DFT results

* AlMgLi3Te2Se2 (space group P2_1/c): r2SCAN+rVV10 ΔHf -1.15 eV atom⁻¹
* NiEr2Sb2 (space group P-4m2): DFT (r2SCAN) calculated density 8.81 g/cm^3, formation energy with respect to competing phases 31 meV atom⁻¹, electronic DOS g(EF) 0.14 per eV per atom